First-principles data

r2SCAN meta-GGA run on TiS/Ge(110) finished: interface energy E_int = 1.12 J/m²
r2SCAN meta-GGA run on Pd2B on BeTe(001) finished: interface energy E_int = 0.76 J/m²
r2SCAN meta-GGA run on Pd2Si on 4H-SiC(000-1) finished: interface energy E_int = 1.85 J/m²
r2SCAN meta-GGA run on Ca2N/β-Ga2O3(-201) finished: interface energy E_int = -4.99 J/m²
r2SCAN meta-GGA run on VCoSi/AlGaN2(000-1) finished: interface energy E_int = 1.93 J/m²
r2SCAN meta-GGA run on Ca/AlN(000-1) finished: interface energy E_int = 1.24 J/m²
r2SCAN meta-GGA run on ScIr2/α-Ga2O3(11-20) finished: interface energy E_int = -1.42 J/m²
r2SCAN meta-GGA run on Zr2Si/Si(001), with Li segregated at the interface finished: interface energy E_int = 0.52 J/m²
r2SCAN meta-GGA run on NiGa/c-BN(110) finished: interface energy E_int = 3.70 J/m²
r2SCAN meta-GGA run on NiGe/N-terminated diamond(001) finished: interface energy E_int = 3.53 J/m²
r2SCAN meta-GGA run on TaSi2/Cd2SeTe(110) finished: interface energy E_int = 1.40 J/m²
r2SCAN meta-GGA run on TiSi2/Si(111), with H segregated at the interface finished: interface energy E_int = 1.34 J/m²
r2SCAN meta-GGA run on CoSi2/Si(001), with Er segregated at the interface finished: interface energy E_int = 0.77 J/m²
r2SCAN meta-GGA run on HfW2/AlGaN2(10-10) finished: interface energy E_int = 0.81 J/m²
r2SCAN meta-GGA run on HfC/AlP(110) finished: interface energy E_int = 1.44 J/m²
r2SCAN meta-GGA run on ScSi/SiGe(001) finished: interface energy E_int = 1.16 J/m²